Crystal; System; Theory; Remark; d(Hf–O) [Å]; Shortest Hf-Cl bond distance [Å]; Longest Hf-Cl bond distance [Å]; Hf(adsorbate)-O(surface) bond distance [Å]; Vertical position with respect to the top non-H surface atom prior to adsorption [Å]
α-cristobalite SiO2(101) surface with 4.9 single silanol groups per nm²; "Hf atom (in Cl3GeH2HfO3; bonded to O and 3 Cl, and to O of the surface) of the adsorbed product of the step Ge-O-H* + HfCl4 → Ge-O-HfCl3* + HCl (earlier: GeCl4 binds at O-H and loses Cl as HCl, then H2O replaces the grafted group's Cl with OH, releasing HCl (three times)), adsorption density 0.61 nm⁻²"; r²SCAN+rVV10; the product may have lower forms; 1.92; 2.31; 2.42; 2.25; 1.9